β-Si3N4 [P63/m], Bi(Si) center, in the q = +1 charge state | r²SCAN | Bader charge of N (one atom 2.0 Å from the defect's centre, the lower in value of 2 sorts there): -1.98 e | Bader charge of N (mean over 3 atoms 2.0 Å from the defect's centre, the higher in value of 2 sorts there): -1.90 e | Bader charge of N (one atom 2.9 Å from the defect's centre): -2.30 e | Bader charge of Si (mean over 2 atoms 3.0 Å from the defect's centre): 3.09 e | Bader charge of Si (one atom 3.1 Å from the defect's centre): 3.09 e | Bader charge of Si (mean over 5 atoms 3.2 Å from the defect's centre): 3.09 e